First-principles data

With rev-vdW-DF2, we obtain for SeS2 in P-3m1 a total energy with respect to the R-3m structure of -4.77 meV atom⁻¹.
With GGA-PBEsol, we obtain for an isolated sheet of TiReS4 a workfunction of 5.81 eV.
With r²SCAN, we obtain for InAl4P4As in I-4 a bulk modulus K of 83 GPa.
Calculations on V4CrCN4 in I4mm, no. 107 with SevenNet-l3i5 (machine-learned potential) yield a heat of formation of -0.81 eV atom⁻¹.
With PBEsol+DMFT, we obtain for CoFe2Ni5 in Cmmm a calculated E_gap of 0.00 eV.
Calculations on Ag4ZrTe4 in I-42m with PET-OMat-S (machine-learned potential) yield a bulk modulus K of 34 GPa.
With HSE06+D3(BJ), we obtain for C46H26Br6N8O12 in P-1, no. 2 (at 3 GPa) a calculated E_g (direct) of 2.182 eV.
With B3LYP, we obtain for LiScNiSi in F-43m, no. 216 a bulk modulus K of 109 GPa.
With GGA-PBEsol, we obtain for ZrTa2Fe3 in P4/mmm, no. 123 (+2.4% biaxial strain in the (001) plane, other dimensions held) a mean in-plane stress (negative in compression) of 10.42 GPa.
With rVV10, we obtain for C2P4O4Se3 in C2/c, no. 15 a cell volume per atom of 19.7 A^3/atom.
With LDA, we obtain for Li2NiO2 in P-3m1 (spins 120° spiral) a maximum atom-resolved spin moment of 1.446 μ_B and an energy measured from the state obtained with initially parallel spins of 50.32 meV per Ni atom.
Calculations on Mg2SnSiN4 in I-4, no. 82 with GGA-PBEsol yield a direction-averaged hole mass m_h (harmonic mean) of 1.066 m_0.